First-principles data

- orthorhombic Sr2NiTeO6 (space group Immm), parallel spin alignment: LDA (VWN) highest spin moment of any atom 1.131 μB
- cubic MgMnF6 (space group Fm-3m), up-up-down-down spin configuration: r²SCAN highest spin moment of any atom 2.401 μB, energy relative to the ferromagnetically initialized state -1.677 meV per Mn atom
- CeZnPO (space group R-3m): HSE06 highest spin moment of any atom 0.936 μB
- LuCoGaO4 (space group Cm): vdW-DF-cx highest spin moment of any atom 2.398 μB